First-principles data

We ran r2SCAN meta-GGA on amorphous Si84Zr16 oxynitride with 7% N (remark: a learned potential made the glass) and found that its static dielectric constant is 5.102.
We ran r2SCAN meta-GGA on Ge$_{21}$As$_{9}$Se$_{70}$ glass (remark: a learned potential made the glass) and found that its static dielectric constant is 8.172.
We ran r2SCAN meta-GGA on Si$_{32}$Te$_{63}$Se$_{5}$ glass (remark: a learned potential made the glass) and found that its static dielectric constant is 12.045.
We ran r2SCAN meta-GGA on (B$_{2}$O$_{3}$)$_{0.377}$(SiO$_{2}$)$_{0.462}$(Al$_{2}$O$_{3}$)$_{0.162}$ glass (remark: a learned potential made the glass) and found that its static dielectric constant is 4.018.
We ran r2SCAN meta-GGA on Si$_{0.75}$Y$_{0.17}$Al$_{0.08}$O$_{0.714}$N$_{0.774}$ glass (remark: a learned potential made the glass) and found that its static dielectric constant is 8.837.
We ran r2SCAN meta-GGA on (Al$_{2}$O$_{3}$)$_{0.667}$(MgO)$_{0.25}$(SiO$_{2}$)$_{0.083}$ glass (remark: a learned potential made the glass) and found that its static dielectric constant is 8.573.
When (SiO$_{2}$)$_{0.431}$(Al$_{2}$O$_{3}$)$_{0.201}$(B$_{2}$O$_{3}$)$_{0.188}$(ZrO$_{2}$)$_{0.181}$ glass is calculated with r2SCAN meta-GGA (remark: a learned potential made the glass), the static dielectric constant is 5.906.
We ran r2SCAN meta-GGA on amorphous Ge32Sb5Te63 (remark: a learned potential made the glass) and found that its static dielectric constant is 30.819.
When amorphous Si60Al40 oxynitride with 45% N is calculated with r2SCAN meta-GGA (remark: a learned potential made the glass), the static dielectric constant is 8.011.
When amorphous Si54N46 at 2.385 g/cm³ is calculated with r2SCAN meta-GGA (remark: a learned potential made the glass), the static dielectric constant is 9.499.
When (Ta$_{2}$O$_{5}$)$_{0.268}$(ZrO$_{2}$)$_{0.379}$(HfO$_{2}$)$_{0.314}$(Y$_{2}$O$_{3}$)$_{0.039}$ glass is calculated with r2SCAN meta-GGA (remark: a learned potential made the glass), the static dielectric constant is 21.340.
When (Ta$_{2}$O$_{5}$)$_{0.55}$(GeO$_{2}$)$_{0.078}$(TeO$_{2}$)$_{0.372}$ glass is calculated with r2SCAN meta-GGA (remark: a learned potential made the glass), the static dielectric constant is 19.263.
When amorphous Hf77Ge9Ta9Si5 oxide is calculated with r2SCAN meta-GGA (remark: a learned potential made the glass), the static dielectric constant is 17.393.
When (Al$_{2}$O$_{3}$)$_{0.325}$(HfO$_{2}$)$_{0.503}$(ZrO$_{2}$)$_{0.172}$ glass is calculated with r2SCAN meta-GGA (remark: a learned potential made the glass), the static dielectric constant is 14.800.
We ran r2SCAN meta-GGA on Al$_{0.74}$Si$_{0.21}$Sc$_{0.05}$O$_{1.29}$N$_{0.21}$ glass (remark: a learned potential made the glass) and found that its static dielectric constant is 8.693.
When (GeO$_{2}$)$_{0.57}$(BaO)$_{0.43}$ glass is calculated with r2SCAN meta-GGA (remark: a learned potential made the glass), the static dielectric constant is 11.386.
When (Ta$_{2}$O$_{5}$)$_{0.433}$(Al$_{2}$O$_{3}$)$_{0.233}$(TiO$_{2}$)$_{0.333}$ glass is calculated with r2SCAN meta-GGA (remark: a learned potential made the glass), the static dielectric constant is 15.843.
When Si$_{0.64}$Al$_{0.36}$O$_{1.56}$N$_{0.173}$ glass is calculated with r2SCAN meta-GGA (remark: a learned potential made the glass), the static dielectric constant is 5.582.
We ran r2SCAN meta-GGA on Si$_{0.79}$Ca$_{0.21}$O$_{0.615}$N$_{0.783}$ glass (remark: a learned potential made the glass) and found that its static dielectric constant is 8.352.
When amorphous As11Se61Te28 is calculated with r²SCAN+rVV10 (remark: a learned potential made the glass), the static dielectric constant is 22.6.
We ran r2SCAN meta-GGA on (HfO$_{2}$)$_{0.864}$(Ta$_{2}$O$_{5}$)$_{0.136}$ glass (remark: a learned potential made the glass) and found that its static dielectric constant is 20.407.
We ran r2SCAN meta-GGA on (Al$_{2}$O$_{3}$)$_{0.644}$(HfO$_{2}$)$_{0.305}$(La$_{2}$O$_{3}$)$_{0.051}$ glass (remark: a learned potential made the glass) and found that its static dielectric constant is 11.994.
When amorphous Si68Mg26B6 oxynitride with 65% N is calculated with r2SCAN meta-GGA (remark: a learned potential made the glass), the static dielectric constant is 8.136.
We ran r2SCAN meta-GGA on Zr$_{0.76}$Si$_{0.24}$O$_{1.172}$N$_{0.552}$ glass (remark: a learned potential made the glass) and found that its static dielectric constant is 22.533.
We ran r2SCAN meta-GGA on (B$_{2}$O$_{3}$)$_{0.343}$(Na$_{2}$O)$_{0.149}$(SiO$_{2}$)$_{0.299}$(GeO$_{2}$)$_{0.209}$ glass (remark: a learned potential made the glass) and found that its static dielectric constant is 5.217.
When (TiO$_{2}$)$_{0.509}$(SiO$_{2}$)$_{0.335}$(Ta$_{2}$O$_{5}$)$_{0.156}$ glass is calculated with r2SCAN meta-GGA (remark: a learned potential made the glass), the static dielectric constant is 14.913.
When amorphous Si46Sr25B22Mg7 oxynitride with 42% N is calculated with r2SCAN meta-GGA (remark: a learned potential made the glass), the static dielectric constant is 8.787.
We ran r2SCAN meta-GGA on (BaO)$_{0.31}$(TiO$_{2}$)$_{0.1}$(TeO$_{2}$)$_{0.59}$ glass (remark: a learned potential made the glass) and found that its static dielectric constant is 16.773.
We ran r2SCAN meta-GGA on Hf$_{0.56}$Ba$_{0.44}$O$_{0.897}$N$_{0.442}$ glass (remark: a learned potential made the glass) and found that its static dielectric constant is 16.784.
When (TiO$_{2}$)$_{0.65}$(ZrO$_{2}$)$_{0.27}$(SiO$_{2}$)$_{0.08}$ glass is calculated with r2SCAN meta-GGA (remark: a learned potential made the glass), the static dielectric constant is 25.852.
We ran r2SCAN meta-GGA on Si$_{0.54}$Al$_{0.31}$Zr$_{0.08}$Ca$_{0.07}$O$_{0.744}$N$_{0.687}$ glass (remark: a learned potential made the glass) and found that its static dielectric constant is 9.167.
We ran r2SCAN meta-GGA on amorphous Al55Y31Si14 oxide (remark: a learned potential made the glass) and found that its static dielectric constant is 10.901.